DFT results

Within DFT-PBEsol, AlBP2 in No. 115 ((110) in-plane biaxial strain of -2.25%) is found to have an out-of-plane strain ε_⊥ for the (110) orientation of 2.015 %.